Task: estimate the HSE06-D3(BJ) on r2SCAN+rVV10 geometries result for a parallel bilayer of H-WTe2 on PtS2 in AbC CaC stacking (sites lettered from the bottom, anions in capitals, strained to a common lattice) (remark: not checked against measurements).
Answer: potential step (top vacuum minus bottom vacuum) 65.3 mV

Task: estimate the HSE06-D3(BJ) on r2SCAN+rVV10 geometries result for an antiparallel bilayer of GaSe-type AlSe on GaSe in AbbA CbbC stacking (sites labeled bottom to top, uppercase for anions and lowercase for cations, strained to the same lattice parameter) (remark: not checked against measurements).
Answer: potential step (top vacuum minus bottom vacuum) 33.1 mV